Calculated properties

[HSE06 on r2SCAN geometries] SiC (space group F-43m), Si on C's site at the extrinsic stacking fault on (111), charge 0 (remark: not checked against measurements): segregation energy at the site closest to the fault plane (negative = bound) = -0.027 eV
[RPBE on rescaled rev-vdW-DF2 geometries] single C-for-Si substitution in the terminating Co/Si plane of CoSi(100) (remark: the same calculation in rev-vdW-DF2 missed its lab check on pure metals): E_seg (vs. equivalent site 4.4 Å deep, negative when this site is preferred) = -1.31 eV
[RPBE on r2SCAN geometries] Ir (space group Fm-3m), P_Ir at the (111) CTB (remark: not checked against measurements; a lower structure may be missing): segregation energy at the site closest to the fault plane (negative = bound) = -0.154 eV
[RPBE on r2SCAN geometries] NiAl (space group Pm-3m), tantalum on an aluminum site at an antiphase domain boundary lying on (112), displacement vector 1/2[11-1] (remark: not checked against measurements): segregation energy at the site closest to the fault plane (negative = bound) = -0.309 eV
[HSE06 on r2SCAN geometries (VASP)] AlP (space group F-43m), Y_Al at the ISF on the (111) plane, net charge 0 e (remark: not checked against measurements): segregation energy at the site closest to the fault plane (negative = bound) = -0.150 eV
[RPBE on r2SCAN geometries] Pt (space group Fm-3m), Sn_Pt at the ISF on the (111) plane (remark: not checked against measurements): segregation energy at the site closest to the fault plane (negative = bound) = -0.136 eV
[PBEsol on r2SCAN geometries] Ru (space group P63/mmc), Sb_Ru at the unstable stacking fault along the 1/3[1-100] slip path on (0001) (remark: not checked against measurements; the reference site may not be converged): segregation energy at the site closest to the fault plane (negative = bound) = -0.805 eV
[rev-vdW-DF2] single P-for-Zr substitution 4.3 Å under the terminating Si plane of ZrSi2(021), axes c < a < b, P relaxes off the site (remark: this method missed its lab check on pure metals; reference state: metastable, as a structure with a displaced host atom lies lower): E_seg (vs. equivalent site 4.6 Å deep, negative when this site is preferred) = 0.14 eV
[HSE06 on r2SCAN geometries (VASP)] Si (space group Fd-3m), Se on Si's site at the intrinsic stacking fault on (111), charge 0 (remark: not checked against measurements): segregation energy at the site closest to the fault plane (negative = bound) = -0.181 eV
[r2SCAN (VASP)] Al3Sc (space group Pm-3m), aluminum on a scandium site at an antiphase domain boundary lying on (111), displacement vector 1/2[1-10] (remark: not checked against measurements; the reference site may not be converged): segregation energy at the site closest to the fault plane (negative = bound) = -0.821 eV, change in the fault energy per 1% of sites (of the Sc sites, estimated for a dilute random solution) = -11.3 mJ/m²
[PBEsol on r2SCAN geometries] RuAl (space group Pm-3m), scandium on a ruthenium site at an antiphase domain boundary lying on (112), shift vector 1/2[11-1], laterally offset from the ideal fault structure (remark: not checked against measurements): segregation energy at the site closest to the fault plane (negative = bound) = -0.832 eV
[RPBE on r2SCAN geometries] W (space group Im-3m), Re_W at the unstable stacking fault along the 1/2[11-1] slip path on (112) (remark: not checked against measurements): segregation energy at the site closest to the fault plane (negative = bound) = -0.342 eV
[r2SCAN (VASP)] AlN (space group F-43m), B_Al at the ISF on the (111) plane, net charge 0 e (remark: not checked against measurements): segregation energy at the site closest to the fault plane (negative = bound) = -0.074 eV
[RPBE on rescaled rev-vdW-DF2 geometries] Mo_Si defect 3.1 Å beneath the Ni-terminated (100) surface of δ-Ni2Si, b < a < c setting (remark: the same calculation in rev-vdW-DF2 missed its lab check on pure metals; reference state: metastable, as a structure with a displaced host atom lies lower): E_seg (vs. equivalent site 3.5 Å deep, negative when this site is preferred) = 0.07 eV
[r2SCAN meta-GGA] IrAl (space group Pm-3m), aluminum on an iridium site at an antiphase domain boundary lying on (110), shift vector 1/2[1-11], laterally offset from the ideal fault structure (remark: not checked against measurements): segregation energy at the site closest to the fault plane (negative = bound) = -0.971 eV
[rev-vdW-DF2] Sb_Rh substitutional defect 0.5 Å beneath the Si-terminated MnP-type RhSi(011) surface, antimony atom shifts off its nominal site on relaxing, crystal axes b < a < c (remark: this method missed its lab check on pure metals; metastable, as the impurity lies lower away from the site; reference state: a whole plane shifted sideways, so it may depend on the slab's size; reference state: metastable, as a structure with a displaced host atom lies lower): E_seg (vs. equivalent site 3.3 Å deep, negative when this site is preferred) = -2.12 eV
[rev-vdW-DF2] single Ti-for-Si substitution 2.1 Å under the terminating Sc plane of ScSi(010), axes c < a < b, Ti relaxes off the site (remark: this method missed its lab check on pure metals; a host atom moved far off its site; reference state: run without spin, though it may be magnetic): E_seg (vs. equivalent site 5.4 Å deep, negative when this site is preferred) = -0.17 eV
[r2SCAN meta-GGA] Zr (space group P63/mmc), W on Zr's site at the I2 stacking fault on (0001) (remark: not checked against measurements; a lower structure may be missing): segregation energy at the site closest to the fault plane (negative = bound) = -0.222 eV, minimum segregation energy among sites near the fault, negative if attractive = -0.264 eV
[r2SCAN meta-GGA] Cu (space group Fm-3m), substitutional Cl on the Cu site at the (111) extrinsic stacking fault (remark: not checked against measurements): segregation energy at the site closest to the fault plane (negative = bound) = -0.147 eV
[HSE06 on r2SCAN geometries] ZnO (space group P63mc), V_O at the I_2 basal-plane stacking fault on (0001), net charge 0 e (remark: not checked against measurements): segregation energy at the site closest to the fault plane (negative = bound) = -0.004 eV, minimum segregation energy among sites near the fault, negative if attractive = -0.005 eV
[r2SCAN (VASP)] Ge (space group Fd-3m), He in an interstitial site at the intrinsic (111) stacking fault, net charge 0 e (remark: not checked against measurements): defect–fault interaction energy at the energetically preferred fault site, negative if attractive = -0.278 eV
[RPBE on r2SCAN geometries] Ag (space group Fm-3m), substitutional V solute on the Ag site at a coherent (111) twin boundary (remark: not checked against measurements): segregation energy at the site closest to the fault plane (negative = bound) = 0.013 eV, minimum segregation energy among sites near the fault, negative if attractive = 0.006 eV
[PBEsol on r2SCAN geometries] BN (space group F-43m), Sb_B at the (111) CTB, rotational twin, charge state 0 (remark: not checked against measurements): segregation energy at the site closest to the fault plane (negative = bound) = -0.019 eV, minimum segregation energy among sites near the fault, negative if attractive = -0.448 eV
[rev-vdW-DF2] substitutional Br at the Ni site 3.3 Å below the Ni/Si-terminated NiSi(010) surface, b < a < c setting (remark: this method missed its lab check on pure metals; metastable, as a structure with a displaced host atom lies lower; reference state: metastable, as a structure with a displaced host atom lies lower): E_seg (vs. equivalent site 5.0 Å deep, negative when this site is preferred) = -0.31 eV
[RPBE on r2SCAN geometries] Mo (space group Im-3m), Zn_Mo at the (112) CTB (remark: not checked against measurements): segregation energy at the site closest to the fault plane (negative = bound) = 0.012 eV, minimum segregation energy among sites near the fault, negative if attractive = -0.164 eV
[RPBE on r2SCAN geometries] Rh (space group Fm-3m), Ta_Rh at the ISF on the (111) plane (remark: not checked against measurements): segregation energy at the site closest to the fault plane (negative = bound) = -0.152 eV
[r2SCAN meta-GGA] Au (space group Fm-3m), substitutional V solute on the Au site at a coherent (111) twin boundary (remark: not checked against measurements; an electronic state is unsure): segregation energy at the site closest to the fault plane (negative = bound) = 0.066 eV, minimum segregation energy among sites near the fault, negative if attractive = 0.010 eV
[RPBE on rescaled rev-vdW-DF2 geometries] single Sn-for-Ir substitution 0.8 Å under the terminating Si plane of IrSi(011), tin atom shifts off its nominal site on relaxing, crystal axes b < a < c (remark: the same calculation in rev-vdW-DF2 missed its lab check on pure metals; reference state: a whole plane shifted sideways, so it may depend on the slab's size; reference state: metastable, as a structure with a displaced host atom lies lower): E_seg (vs. equivalent site 3.5 Å deep, negative when this site is preferred) = -1.63 eV
[RPBE on r2SCAN geometries] WSi2 (space group I4/mmm), Zr on W's site at the stacking fault on (110), with a shift of 1/4[1-11] (remark: not checked against measurements): segregation energy at the site closest to the fault plane (negative = bound) = -0.222 eV, minimum segregation energy among sites near the fault, negative if attractive = -0.275 eV
[RPBE on r2SCAN geometries] Al (space group Fm-3m), Ga on Al's site at the intrinsic stacking fault on (111) (remark: not checked against measurements): segregation energy at the site closest to the fault plane (negative = bound) = -0.033 eV
[PBEsol on r2SCAN geometries] GaSb (space group F-43m), Bi_Sb at the ISF on the (111) plane, net charge 0 e (remark: not checked against measurements): segregation energy at the site closest to the fault plane (negative = bound) = -0.003 eV, minimum segregation energy among sites near the fault, negative if attractive = -0.007 eV
[r2SCAN+rVV10 on rescaled rev-vdW-DF2 geometries] Sb in place of one Ti atom in the top plane of the Ti(0001) surface (remark: the same calculation in rev-vdW-DF2 missed its lab check on pure metals; magnetic, but relaxed without spin; reference state: magnetic, but relaxed without spin): E_seg (vs. equivalent site 4.5 Å deep, negative when this site is preferred) = -1.75 eV